First-principles data

- [Ce(SO3)(H2O)7]+ in water, capped square antiprismatic, doublet, ligand bound by 2 O; ligand, in any protonation state: sulfite: ωB97M-V/SMD//B3LYP-D4 with no outer waters lowest Wiberg bond order from Ce to the ligand's O 0.34, highest Wiberg bond order from Ce to the ligand's O 0.47, lowest Wiberg bond order from Ce to water 0.25, highest Wiberg bond order from Ce to water 0.29
- [Ce(HO2)(O2)(H2O)5]+ in water, roughly capped square antiprismatic, singlet, ligand bound by 3 O and 1 OH, protonated at coordinated O; ligand, in any protonation state: peroxide: ωB97M-V/SMD//B3LYP-D4 with no outer waters lowest Wiberg bond order from Ce to the ligand's O 0.79, highest Wiberg bond order from Ce to the ligand's O 0.97, Wiberg bond order from Ce to the ligand's OH 0.29, lowest Wiberg bond order from Ce to water 0.30, highest Wiberg bond order from Ce to water 0.33